DFT results

With PBEsol on HSE06 geometries, we obtain for interstitial O (charge 0; 1.1 Å into the amorphous SiO2 from the Si/SiO2 interface at the channel's upper face; nearest its centre are O at 0.0 Å, Si at 1.6 Å and Si at 1.6 Å) in a stack of HfO₂/SiO₂ bilayer on (001) silicon (remark: atoms' shifts narrowly missed their lab check; one small model of the interface; atoms move off their sites) a defect-induced initial-state O 1s core-level shift for one atom 4.1 Å from the defect center of -0.01 eV and a defect-induced initial-state Si 2p core-level shift for one atom 4.1 Å from the defect center of 0.43 eV.